Formula & Space group & System & Functional & Remark & Result & lab value \\
\hline
NbW & Cmmm & (100) surface, 6.5 Å film & DFT (PBE) & - & DOS near EF (about ±0.2 eV) 1.837 states/eV per atom & - \\
P1 V1 Zr1 & Pnma & (100) facet, 13.1-Å-thick slab & r2SCAN meta-GGA & - & DOS near EF (about ±0.2 eV) 0.576 states/eV per atom & - \\
B1 Ga1 N1 Sb1 & P3m1 & - & DFT (PBE) & - & DOS near EF (about ±0.2 eV) 0.127 states/eV per atom & - \\
Mo2 W1 & Fmmm & (001) facet, 13.4-Å-thick slab & DFT (PBE) & - & DOS near EF (about ±0.2 eV) 0.774 states/eV per atom & - \\
iron diiodide & P-3m1 & - & DFT (PBE) & not the ground state & DOS near EF (about ±0.2 eV) 1.028 states/eV per atom; mean carrier speed at the Fermi energy 1.088 10⁵ m/s; spin polarisation near the Fermi level -99.80 %; largest local magnetic moment (spin contribution) 3.435 μB & ordered moment 3.7 μB (CdI2 type, for Fe) \\
Al2 Co1 Cu1 & P4/mmm & (110) facet, 8.1-Å-thick slab & DFT (PBEsol) & - & DOS near EF (about ±0.2 eV) 0.524 states/eV per atom; spin polarisation near the Fermi level -8.18 %; largest local magnetic moment (spin contribution) 0.320 μB & - \\
nickel monogermanide & - & (100)-oriented slab, approximately 8 Å thick, with Al on the outermost Ge sites & PBE+SOC & doubtful & DOS near EF (about ±0.2 eV) 0.542 states/eV per atom & - \\
fluorite-type CoSi2 & Fm-3m & (110) surface, 9.4 Å film & r2SCAN meta-GGA & - & DOS near EF (about ±0.2 eV) 0.517 states/eV per atom & - \\